Computed values

r2SCAN predicts that Zr₄Sb₂AsP (P-3m1) has a plasma energy ħω_p of 2.4 eV, a root-mean-square Fermi velocity of 0.40 ×10⁶ m/s, an ω_log of 17 meV, an α²F(ω)/ω-weighted RMS phonon energy of 21 meV, a λ⟨ω²⟩ of 78 meV² and an energy below which phonons contribute 50% of the EPC constant λ of 19 meV.
r2SCAN predicts that Ba₂CaCu₃F₁₄ (C2/c) has an average on-site harmonic force constant for barium of 79 N/m, an average on-site harmonic force constant for calcium of 128 N/m, an average on-site harmonic force constant for copper of 354 N/m and an average on-site harmonic force constant for fluorine of 108 N/m.
r2SCAN gives SiB3 (Imma) a one-dimensional rms displacement of Si atoms at 298 K of 0.064 Å and a one-dimensional rms displacement of B atoms at 298 K of 0.061 Å.
r2SCAN+SOC predicts that conduction-band electrons in CaPO₃F·2H₂O (P-1) has a thermopower at 600 K for a doping level of 1e+18 cm⁻³ of -502 μV K⁻¹, a thermopower at 600 K for a doping level of 1e+19 cm⁻³ of -306 μV K⁻¹ and a thermopower at 600 K for a doping level of 1e+20 cm⁻³ of -130 μV K⁻¹.
HSE06+SOC predicts that BaAu2SiS4 (I222) has an intrinsic Seebeck coefficient at 900 K of -139 μV K⁻¹.
r2SCAN and PBEsol+U predicts that FeGa2Se4 (P-42m) has an elastic stiffness C11 of 69.6 GPa, an elastic stiffness C12 of 44.6 GPa, an elastic stiffness C13 of 32.5 GPa, an elastic stiffness C33 of 68.8 GPa, an elastic stiffness C44 of 34.3 GPa and an elastic stiffness C66 of 44.2 GPa.
PBEsol+SOC gives Pt₅TlSi (P4/mmm) a plasma energy ħω_p along a of 4.2 eV and a c-axis plasma frequency of 3.2 eV.
HSE06+SOC gives valence-band holes in Cs₄KLiGa₂F₁₂ (R-3m) (remark: The holes are so heavy that they may hop rather than move in bands, which the calculation assumes) a thermopower at 600 K for a doping level of 1e+18 cm⁻³ of 866 μV K⁻¹, a thermopower at 600 K for a doping level of 1e+19 cm⁻³ of 668 μV K⁻¹, a thermopower at 600 K for a doping level of 1e+20 cm⁻³ of 470 μV K⁻¹ and a thermopower at 600 K for a doping level of 1e+21 cm⁻³ of 271 μV K⁻¹.
r2SCAN predicts that TbInO3 (P63cm) has a largest linear electro-optic coefficient of 1.20 pm/V, a largest EO figure of merit n³r of 10.2 pm/V and a largest n³r divided by the dielectric constant along the field of 0.84 pm/V.
HSE06+SOC predicts that valence-band holes in NaZn₂(HPO₄)(PO₄) (P-1) (remark: The holes are so heavy that they may hop rather than move in bands, which the calculation assumes) has a thermopower at 900 K for a doping level of 1e+18 cm⁻³ of 840 μV K⁻¹, a thermopower at 900 K for a doping level of 1e+19 cm⁻³ of 642 μV K⁻¹, a thermopower at 900 K for a doping level of 1e+20 cm⁻³ of 444 μV K⁻¹ and a thermopower at 900 K for a doping level of 1e+21 cm⁻³ of 247 μV K⁻¹.
HSE06+SOC predicts that AgCu₃In₄Te₈ (P1) has an undoped thermopower S at 600 K with relaxation time inversely proportional to the DOS of -626 μV K⁻¹ and an undoped thermopower S at 900 K with relaxation time inversely proportional to the DOS of -415 μV K⁻¹.
r2SCAN+rVV10 and r2SCAN gives zinc phosphorus triselenide (R-3) an αe of 0.768, a polaronic binding energy of a conduction electron of 15 meV, an effective mass of the electron polaron of 0.23 m_0, a Fröhlich coupling constant α for holes of 1.50, an Eb (hole polaron) of 29 meV and a m_pol (holes) of 1.0 m_0.